Simulation summary

intermetallic VRh in P2/m, #10, +2% equibiaxial strain in (001), other strain components zero
functional: HSE06
remark: without LO-TO splitting
highest zone-center phonon: 287 cm⁻¹

ordered GaP$_{0.8}$Sb$_{0.2}$ in I$\bar{4}$m2, #119
functional: GFN1-xTB (tight binding)
bulk modulus: 66 GPa

intermetallic Ag$_{2}$Pd$_{3}$Zn in P4/mmm, #123
functional: LDA
volume: 14.4 Å³ per atom

perovskite lanthanum lutetium oxide
functional: MACE-MPA-0 (machine-learned potential)
remark: without LO-TO splitting
highest zone-center phonon: 602 cm⁻¹

V5Ni in P2/m, +1% biaxial strain in the (001) plane
functional: PET-OMat-S (machine-learned potential)
lowest optical phonon at the zone centre (negative if imaginary): 147.1 cm⁻¹

In$_{2}$Al$_{3}$As$_{3}$Sb$_{2}$ in R3m, #160
functional: r²SCAN
lattice constant a: 4.252 Å
lattice constant c: 52.71 Å
density: 4.701 g/cm³
mean distance to the nearest neighbour: 2.574 Å

In$_{2}$GaPBi$_{2}$ in P3m1, #156
functional: PET-OMat-S (machine-learned potential)
shear modulus (Hill average): 17.69 GPa
Young's modulus (Hill average): 45.93 GPa
elastic constant C11: 62.87 GPa
elastic constant C12: 26.00 GPa
elastic constant C13: 22.56 GPa
elastic constant C33: 73.88 GPa

Cu$_{2}$MnSiS$_{3}$Te in Cm, #8
functional: optB86b-vdW
remark: not the ground state
largest spin moment on one atom: 4.136 μB

BaCa$_{3}$CdTe$_{5}$ (barium calcium cadmium telluride) in Cm, #8
functional: PBEsol
electron effective mass: 0.63 electron masses

CsAuCdSe$_{2}$ (cesium gold cadmium selenide) in Cmme, #67, ε$_{biax}$ = -0.75% in the (001) plane
functional: r²SCAN
lattice constant a: 6.728 Å
lattice constant b: 14.30 Å
lattice constant c: 6.490 Å
density: 6.384 g/cm³
mean distance to the nearest neighbour: 2.749 Å
shortest distance from Cd to its first shell of neighbours: 2.701 Å

Ag2InBSe4 in I-4
functional: revTPSS
remark: doubtful: it includes the strain energy of another functional's geometry
formation energy: -0.16 eV per atom

In4S3SeTe2 in R3m, on the lattice of Sb4S3SeTe2
functional: rVV10
density of states within about 0.2 eV of the Fermi level: 0.206 states/eV per atom

Mg$_{3}$HgZn$_{4}$S$_{8}$ (magnesium mercury zinc sulfide) in P3m1, #156
functional: PBEsol
formation energy: -0.95 eV per atom

CrB-type YGe in Cmcm, #63, -1.2% strain applied along the [100] axis
functional: HSE06
lowest optical phonon at the zone centre (negative if imaginary): 111.5 cm⁻¹

TiIrCoIn in F-43m
functional: PBEsol
formation energy: -0.40 eV per atom

ordered Ge$_{0.75}$Si$_{0.25}$ in C2/m, #12
functional: PBEsol
volume: 22.0 Å³ per atom

MgAl$_{2}$GeN$_{4}$ in I$\bar{4}$2m, #121
functional: PBEsol
electron effective mass: 0.34 electron masses

Cu$_{3}$SbS$_{2}$Te$_{2}$ in Cmm2, #35
functional: r2SCAN+SOC
remark: doubtful: it includes the strain energy of another functional's geometry
formation energy: -0.02 eV per atom

intermetallic Zn$_{3}$Sn in R$\bar{3}$m, #166
functional: PET-OMat-S (machine-learned potential)
elastic constant C44: 16.71 GPa
Poisson's ratio (Hill average): 0.326
longitudinal speed of sound in a polycrystal: 3.418 km/s
transverse speed of sound in a polycrystal: 1.737 km/s
elastic Debye temperature: 216.2 K

Hg$_{5}$Zn$_{2}$Se$_{7}$ (mercury zinc selenide) in I$\bar{4}$m2, #119
functional: PBEsol
bulk modulus: 55 GPa

strontium orthosilicate in I4/mmm, #139, at the lattice parameters of Ca$_{2}$SiO$_{4}$
functional: PBEsol
calculated smallest direct gap: 4.407 eV

Mo$_{2}$WSi$_{6}$ (molybdenum tungsten silicide) in C222, #21
functional: PBEsol+DMFT
largest lasting moment of a d shell in the paramagnet: 0.000 μB
largest instantaneous moment of a d shell: 1.674 μB

SrThBr$_{6}$ (strontium thorium bromide) in R$\bar{3}$, #148, ε$_{biax}$ = +2% in the (0001) plane
functional: r²SCAN
lowest optical phonon at the zone centre (negative if imaginary): 36.99 cm⁻¹
mean electronic relative permittivity: 3.096
long-wavelength refractive index (mean over directions): 1.760
birefringence (extraordinary less ordinary index): 0.008

ilmenite-type calcium tin oxide
functional: PBEsol+D3
calculated smallest direct gap: 3.097 eV

ordered Hf$_{0.5}$Ti$_{0.5}$Nb$_{4}$ in Cmmm, #65
functional: HSE06
volume: 18.2 Å³ per atom

Na$_{7}$BiO$_{6}$ (sodium bismuth oxide) in R3, #146
functional: PBEsol
shear modulus (Hill average): 19.09 GPa
Young's modulus (Hill average): 51.74 GPa
elastic constant C11: 87.60 GPa
elastic constant C12: 62.63 GPa
elastic constant C13: 39.93 GPa

Ba$_{2}$Fe$_{2}$OS$_{2}$F$_{2}$ in I4/mmm, #139
functional: optB88-vdW
remark: doubtful: it includes the strain energy of another functional's geometry
formation energy: -2.38 eV per atom

TaZn3 in P-6m2, on the lattice of TaAu3
functional: WC
density of states within about 0.2 eV of the Fermi level: 0.565 states/eV per atom
mean Fermi velocity: 5.002 10⁵ m/s

Y2NBi in P4/nmm, +2% biaxial strain in the (110) plane, other dimensions held
functional: HSE06
remark: without LO-TO splitting
highest zone-center phonon: 496 cm⁻¹

CaO$_{4}$ (calcium oxide) in P2/m, #10
functional: r2SCAN+D3(BJ)
bulk modulus: 51 GPa

LiNaSO$_{4}$ in I$\bar{4}$, #82
functional: r²SCAN
lowest optical phonon at the zone centre (negative if imaginary): 106.7 cm⁻¹
mean electronic relative permittivity: 2.067
long-wavelength refractive index (mean over directions): 1.438
birefringence (extraordinary less ordinary index): 0.002
measured: LiNaSO4 (trigonal 3m, P31c): refractive index 1.49 (in the basal plane)

CaNiPN in P4/nmm, #129
functional: OFR2
formation energy: -1.07 eV per atom